Computed values

HSE06 gives ordered Hf0.5Zr1.5SnN (No. 156) (remark: doubtful) a density of electronic states g(E) within roughly 0.4 eV on either side of the Fermi level of 0.406 states/eV per atom.
HSE06 predicts that stannite CdCu2SiTe4 (No. 121) has a calculated width of the largest electronic gap close to EF of 1.271 eV and a calculated HOMO-LUMO energy gap ΔEHL of 1.271 eV.
r²SCAN gives Zn substituting for Al in Ti6Al2N (P-3m1) (1 in 6) a substitution energy of 0.7 eV.
PBEsol predicts that NbSr2O4 (No. 139) has an E_form of -2.9 eV per atom.